Calculated properties

[DFT-HSE06] calcium molybdenum indium nitride (Ca2MoInN) (#123): vt (polycrystal) = 3.183 km/s, Debye characteristic temperature from elastic data = 379.5 K
[Hartree-Fock+SOC] BeCd3TeSe3 (#160): vt (polycrystal) = 2.130 km/s, Debye characteristic temperature from elastic data = 230.2 K
[PET-MAD-S 1.6 (machine-learned potential)] Sc2Zr2SiGe3As4 (#42): vt (polycrystal) = 2.331 km/s, Debye characteristic temperature from elastic data = 291.9 K
[DFT-PBEsol] Be2Si2BiSb3 (#5): vt (polycrystal) = 2.674 km/s, Debye characteristic temperature from elastic data = 302.6 K
[SevenNet-0 (machine-learned potential)] ZrTiV4Mo6 (C2/m): vt (polycrystal) = 1.729 km/s, Debye characteristic temperature from elastic data = 234.8 K
[PET-OMAD-S (machine-learned potential)] intermetallic Ba6Sr2CaZn3 (#35): vt (polycrystal) = 1.574 km/s, Debye characteristic temperature from elastic data = 149.3 K
[PET-OMat-S (machine-learned potential)] Ag4TiTe2S2 (C2): vt (polycrystal) = 1.595 km/s, Debye characteristic temperature from elastic data = 179.7 K
[PET-OMat-S (machine-learned potential)] intermetallic Ca2AgPtIn4 (#38): vt (polycrystal) = 1.790 km/s, Debye characteristic temperature from elastic data = 206.6 K
[PET-OMAD-S (machine-learned potential)] Cs2Y2MgZnSe6 (#38): vt (polycrystal) = 1.781 km/s, Debye characteristic temperature from elastic data = 189.8 K
[Stillinger-Weber (force field)] Cd4ZnHgSe6 (Cm): vt (polycrystal) = 2.173 km/s, Debye characteristic temperature from elastic data = 240.6 K
[DFT-PBEsol] InAl3P2Sb2 (#38): vt (polycrystal) = 2.819 km/s, Debye characteristic temperature from elastic data = 316.8 K
[DFT-PBEsol] barium lead fluoride (Ba2PbF6) (#71): vt (polycrystal) = 2.039 km/s, Debye characteristic temperature from elastic data = 257.4 K
[DFT-PBEsol] intermetallic Mg2CdSc6In3 (#12): vt (polycrystal) = 2.715 km/s, Debye characteristic temperature from elastic data = 322.7 K
[PET-OMat-S (machine-learned potential)] intermetallic NiCu2Ag (#10): vt (polycrystal) = 2.277 km/s, Debye characteristic temperature from elastic data = 323.6 K
[SevenNet-l3i5 (machine-learned potential)] barium strontium zinc oxide (Ba2SrZn3O6) (#5): vt (polycrystal) = 2.412 km/s, Debye characteristic temperature from elastic data = 313.7 K
[DFT-PBEsol] MgLa2SiO6 (#148) (remark: doubtful: two programs disagree under PBEsol): vt (polycrystal) = 3.252 km/s, Debye characteristic temperature from elastic data = 488.9 K